Computed values

crystal; system; theory; remark; ΔE_ads relative to the clean surface (positive = weaker adsorption) [eV]
CH2OH adsorbed on ethylbenzene-precovered Mo(110) (1.7 PhEt/nm²); 1.75 nm² cell, PhEt: ethylbenzene; r2SCAN+rVV10//rev-vdW-DF2; "the same calculation in rev-vdW-DF2 missed its lab check on clean surfaces; the search may have missed a lower arrangement of the layer; the clean surface's cell may differ in width"; 0.16
N2 adsorbed on ethylbenzene-precovered Ru(0001) (1.3 PhEt/nm²); 1.59 nm² cell, PhEt: ethylbenzene; optB88-vdW//rev-vdW-DF2; "the same calculation in rev-vdW-DF2 missed its lab check on clean surfaces; the clean surface's cell may differ in width"; -0.01